Calculated properties

Li3TaO4 (lithium orthotantalate) (P2/c); r2SCAN; strongest IR peak position: 251 cm-1; maximum IR mode intensity: 1093 km/mol; summed IR intensity ΣI_IR: 6169 km/mol; highest polar LO phonon frequency: 830 cm-1
BiCdO2Cl (P21/m), conduction-band electrons; HSE06+SOC; Seebeck coefficient S at T = 600 K and doping concentration 1e+18 cm⁻³: -605 uV/K; Seebeck coefficient S at T = 600 K and doping concentration 1e+19 cm⁻³: -408 uV/K; Seebeck coefficient S at T = 600 K and doping concentration 1e+20 cm⁻³: -224 uV/K; Seebeck coefficient S at T = 600 K and doping concentration 1e+21 cm⁻³: -92 uV/K
BaSrMgP2 (Cmc21); r2SCAN+rVV10; max. phonon frequency: 357 cm-1; zone-center wavenumber νLO of the highest longitudinal mode: 357 cm-1; average phonon wavenumber: 175 cm-1; ΘD from the first moment of the phonon DOS: 336 K; widest phononic band gap: 12 cm-1; vibrational energy at 0 K: 32.6 meV atom⁻¹
TaS5 (P21/m); HSE06+SOC; electrical conductivity divided by relaxation time (undoped, third-best conducting axis, 300 K): 11 ×10¹⁸ per Ω m s; electrical conductivity divided by relaxation time (undoped, third-best conducting axis, 600 K): 11 ×10¹⁸ per Ω m s; electrical conductivity divided by relaxation time (undoped, third-best conducting axis, 900 K): 11 ×10¹⁸ per Ω m s